1. tetragonal strontium titanium oxide Sr$_4$Ti$_3$O$_{10}$ in I4/mmm, at 3 gigapascals: PET-MAD-S 1.6 (machine-learned potential) volume 12.4 Å³ per atom
2. Hf2Fe2In in P4/mbm: PBEsol+SOC density of states within about 0.2 eV of the Fermi level 0.867 states/eV per atom, largest spin moment on one atom 1.498 μB, largest orbital moment on one atom, in size 0.068 μB